Computed values

1. 3C-carborundum (F-43m, #216), substitutional Ag on the Si site, 3C polytype, charge -2, spin 1/2, about C3v symmetry, nucleus: C with 4 Si at 1.87 to 1.91 Å, 2.9 Å from the atom with the most spin, mean of 3 alike: r²SCAN on HSE06 geometries (remark: in a test radical the isotropic part was over 25% off the all-electron value) isotropic ¹³C hyperfine coupling a 16.7 MHz, axial ¹³C hyperfine coupling b (A∥ = a + 2b) 3.61 MHz
2. C (Fd-3m), B on C's site next to B on C's site, charge -1, spin 1/2, about D3d symmetry, nucleus: C with 4 C at 1.54 Å, 4.95 Å from the atom with the most spin, mean of 6 alike: r²SCAN on HSE06 geometries (remark: in a test radical the isotropic part was over 25% off the all-electron value) isotropic ¹³C hyperfine coupling a 2.20 MHz, axial ¹³C hyperfine coupling b (A∥ = a + 2b) 0.62 MHz